formula; case; theory; remark; overall free-energy barrier ΔG‡ (25 °C, largest climb from the reactants or any earlier minimum) [kJ/mol]; log10 of the Eyring rate constant per bond (s⁻¹) at 25 °C and 1 M etchant
the aqueous cleavage of the Si-O bond of Si(CH3)F2-OSiH3 (a cluster model of a low-k organosilicate) by acid hydrolysis with H3O⁺; 3 further explicit waters, etchant at 1 mol/L, associative path; PBE0-D3(BJ)/SMD//B3LYP-D4; "this method missed its lab check; probably too high, as the hydronium must stay beside the bond"; 96.3; -4.1
the aqueous cleavage of the Ti-O bond of Ti(OH)3-OTi(OH)3 (a cluster model of TiO2) by HF; 6 further explicit waters, etchant at 1 mol/L, a path on which the metal first binds the new group; ωB97M-V/SMD//B3LYP-D4; "this method missed its lab check; the metal has fewer neighbors than in many solids, so may react far more easily than its film; the metal may hold too few waters; ωB97M-V's barriers on metals are below measured ones; forms with a further bridge, which can be much lower, were left out"; 38.6; 6.0